Simulation summary

According to hybrid DFT (HSE06), La on Hf's site next to interstitial Li in monoclinic HfO2 (P21/c) (remark: shallow levels aren't counted) has a highest stable q of 2 e.
At the hybrid DFT (HSE06) level, the Sr_Zr–Ta_Zr complex in monoclinic zirconium oxide (remark: the host may rearrange around Sr_Zr–Ta_Zr(+1); shallow levels aren't counted) shows a highest stable q of 1 e.
At the hybrid DFT (HSE06) level, the Cd_Ga–Ge_Ga complex in gallium(III) nitride (remark: shallow levels aren't counted) shows a highest stable q of 1 e and a minimum stable charge of 0 e.
According to hybrid DFT (HSE06), the Ga_Si–F_i complex in 4H-silicon carbide (remark: shallow levels aren't counted) has a highest stable q of 0 e and a minimum stable charge of -2 e.
At the hybrid DFT (HSE06) level, the Zn_Si–Co_i complex in silicon (remark: shallow levels aren't counted) shows a highest stable q of 1 e and a minimum stable charge of -1 e.
According to hybrid DFT (HSE06), the Mg_Ga–Zn_Ga complex in monoclinic gallia (remark: the host may rearrange around Mg_Ga–Zn_Ga(+1); shallow levels aren't counted) has a highest stable q of 1 e.
According to hybrid DFT (HSE06), B on Si's site next to Zr on Si's site in α-quartz SiO2 (P3221) (remark: the host may rearrange around B_Si–Zr_Si(+1); shallow levels aren't counted) has a highest stable q of 1 e.
At the hybrid DFT (HSE06) level, the Sn_Ga–H_i complex in monoclinic IGZO (P2/m) (alloy with ordered site occupancy) (remark: shallow levels aren't counted) shows a highest stable q of 2 e and a minimum stable charge of 0 e.